DFT results

formula & symmetry & functional & average effective mass of holes [m_e] \\
\hline
rhombohedral KSnSb & No. 160 & r2SCAN+rVV10, averaged at 300 K & 0.34 \\